| crystal | case | method | remark | result |
|---|---|---|---|---|
| otherwise H-covered Si(110) | reaction AsH3(g) → AsH2* + H* (dissociative adsorption) at two bonded surface atoms (bare Si and bare Si), 1.25 nm² cell | rev-vdW-DF2//r²SCAN+rVV10 | not checked against measurements | adsorption energy before reaction (negative if bound) -0.68 eV; overall reaction energy, from the separated reactants to the product -2.32 eV |
| low-cristobalite SiO$_2$(101) carrying 4.9 single silanol (≡Si–OH) sites per nm² | etch step (*O)3Si(OCH3) + HCl(g) → (*O)3SiCl + CH3OH(g) (HCl replacing OCH3), 1.63 nm² surface cell | rev-vdW-DF2//r²SCAN+rVV10 | not checked against measurements | reactant adsorption energy (negative if bound) -0.45 eV; ΣE(isolated products) − ΣE(isolated reactants) 0.24 eV; ΔE (separated reactants → adsorbed products) -0.05 eV; desorption energy E$_{des}$ of the volatile product 0.28 eV |